1. NbRhAu intermetallic (I4mm, tetragonal), (1 1 0) facet, 11.9 Å film: DFT-r2SCAN work function 4.9 eV
2. 1T-HfS2, Bi_S, 1 in 18: r2SCAN+D3(BJ) lattice constant a 3.630 Å, lattice constant c 6.080 Å, mean distance from the doped site to its 3 nearest neighbours 3.026 Å, change in volume per atom 2.713 %
3. In2SbBi (P-4m2, tetragonal), Tl_In, 1 in 16: PBEsol0 (remark: doubtful: the cell isn't fully relaxed) calculated widest gap near the Fermi level 0.919 eV, calculated gap between filled and empty levels 0.919 eV
4. titanium gallium carbide Ti3GaC (Pm-3m, cubic), V_Ga^{0}, 40-atom cell: r2SCAN+SOC density of states within about 0.4 eV of the Fermi level 0.672 states/eV per atom
5. magnesium platinum palladium germanide Mg4PtPdGe2 (P-6m2, hexagonal), (11-20) facet, 6.6 Å film: PET-MAD-S 1.6 (machine-learned potential) surface energy 1.0 J/m2
6. tin copper oxide Sn3CuO4, As_O (next to 1 Cu) in a sheet, 25% As: DFT (LDA) density of states within about 0.4 eV of the Fermi level 0.275 states/eV per atom
7. Ca4LaY3Te7S (Cm, monoclinic), far pair: DFT-r2SCAN lattice constant a 15.15 Å, lattice constant b 8.762 Å, lattice constant c 15.35 Å, shortest distance between the two S atoms 7.617 Å
8. tantalum arsenide Ta3As (P1, triclinic), V_As^{0}, 32-atom cell, As-rich: DFT-HSE06 (remark: doubtful: it includes the strain energy of another functional's geometry) defect formation energy 3.8 eV